First-principles data

PdCuPO (P4/nmm) by r2SCAN+SOC => DOS within ~0.2 eV of EF 0.590 states/eV per atom
Ta2V4CN2 (C2) by r2SCAN+SOC => DOS within ~0.2 eV of EF 0.433 states/eV per atom
CaGaIn₅ (P4/mmm) by WC => DOS within ~0.2 eV of EF 0.408 states/eV per atom
SrAuSb (P6̄m2) by r²SCAN => DOS within ~0.2 eV of EF 0.143 states/eV per atom
V2Al3 (P4/m), on the lattice of Ti2Al3 by PBEsol => DOS within ~0.2 eV of EF 0.789 states/eV per atom
HfSnSe2Te2 (C2/m), +2% biaxial strain in the (100) plane by HSE06+D3(BJ) => DOS within ~0.2 eV of EF 0.271 states/eV per atom, E_strain 4.999 meV per atom, avg. in-plane stress (+ = tension) 1.566 GPa
Ta₃Mo₂ (R3̄m) by rMS-RPBEl => DOS within ~0.2 eV of EF 0.726 states/eV per atom
MgTaAu₂ (I4/mmm) by r²SCAN => DOS within ~0.2 eV of EF 0.491 states/eV per atom, mean magnitude of the group velocity on the Fermi surface 5.096 10⁵ m/s, Drude plasma energy ħω_p averaged over directions 4.832 eV, intraband plasma energy for polarisation parallel to the basal plane 4.830 eV, free-carrier plasma energy in the c direction 4.839 eV, product of resistivity and electron mean free path, averaged over directions 12.25 10⁻¹⁶ Ω m²
CaPtPb₂O₆ (Cmmm), P = 7.5 GPa by mBEEF => DOS within ~0.2 eV of EF 0.129 states/eV per atom
Nb₃Mn₂Pd (P4/mmm) by vdW-DF-C09 => DOS within ~0.2 eV of EF 0.595 states/eV per atom
CSi3 (R3m) by r²SCAN => DOS within ~0.2 eV of EF 0.156 states/eV per atom, mean magnitude of the group velocity on the Fermi surface 6.692 10⁵ m/s
Ca₂AuGa₃ (Cm) by HSEsol+SOC => DOS within ~0.2 eV of EF 0.332 states/eV per atom
Nb₂RuNi (P4/mmm) by HSE06 => DOS within ~0.2 eV of EF 0.709 states/eV per atom, mean magnitude of the group velocity on the Fermi surface 5.908 10⁵ m/s
ZrMoNbN3 (P3m1) by vdW-DF3-opt1 => DOS within ~0.2 eV of EF 0.518 states/eV per atom
NbWSiC₃ (P3m1), (101̄0) plane strained biaxially by +1.6% by r2SCAN+SOC => DOS within ~0.2 eV of EF 0.413 states/eV per atom, E_strain 8.851 meV per atom, avg. in-plane stress (+ = tension) 7.042 GPa
A15 Ti₃Ir (Pm3̄n) by r²SCAN => DOS within ~0.2 eV of EF 1.248 states/eV per atom